DFT results

D022 niobium trialuminide, (100) slab, film 7.6 angstroms in thickness | PBEsol | surface energy: 2.21 J/m2
titanium orthosilicate (TiSiO4) [Cmmm], (010) slab, film 15.7 angstroms in thickness | PBEsol | surface energy: 1.15 J/m2
TiTaCN [R3m], (11-20) slab, film 6.1 angstroms in thickness | SevenNet-0 (machine-learned potential) | surface energy: 2.45 J/m2
cuprous oxide (Cu2O) [Pn-3m], (111) slab, film 5.0 angstroms in thickness | vdW-DF-cx (remark: doubtful: it includes the strain energy of another functional's geometry) | surface energy: 1.06 J/m2
L11 CoPt [R-3m], (11-20) slab, film 8.0 angstroms in thickness | LDA (remark: doubtful: it includes the strain energy of another functional's geometry) | surface energy: 2.85 J/m2
TaCu [R-3m], (11-20) slab, film 8.4 angstroms in thickness | ADP (force field) | surface energy: 2.21 J/m2
AuCuSn2 [Pnnm], (010) surface, 7.2 Å film | LDA | surface energy: 0.88 J/m2
orthorhombic cesium lead bromide, (010) slab, film 6.8 angstroms in thickness | PET-MAD-S 1.6 (machine-learned potential) | surface energy: 0.21 J/m2
stishovite (silica), (001) slab, film 5.4 angstroms in thickness | PBEsol | surface energy: 1.28 J/m2 [observed: SiO2 (amorphous): mean surface energy 0.26 J/m² (296 K, total surface energy (enthalpy), heat of solution)]
Ga2AlAs3 [Imm2], (010) slab, film 18.1 angstroms in thickness | PET-OMAD-S (machine-learned potential) | surface energy: 0.63 J/m2
La2NiSi3 [P-6m2], (11-20) slab, film 8.1 angstroms in thickness | SevenNet-l3i5 (machine-learned potential) | surface energy: 0.93 J/m2
CdHgZnSe3 [P3m1], (11-20) slab, film 6.4 angstroms in thickness | PET-OMat-S (machine-learned potential) | surface energy: 0.22 J/m2
lutetium nickel borocarbide (LuNi2B2C) [I4/mmm], (100) slab, film 5.1 angstroms in thickness | PET-MAD-S 1.6 (machine-learned potential) | surface energy: 2.44 J/m2
Ti3Pt3Ge2Si [P3m1], (11-20) slab, film 4.2 angstroms in thickness | PET-OMat-S (machine-learned potential) | surface energy: 1.73 J/m2
CoNi2Al3 [Cmmm], (010) slab, film 12.3 angstroms in thickness | PET-OMat-S (machine-learned potential) | surface energy: 1.55 J/m2
tungsten phosphide (WP) [P-6m2], (11-20) slab, film 11.2 angstroms in thickness | revPBE (remark: doubtful: it includes the strain energy of another functional's geometry) | surface energy: 2.25 J/m2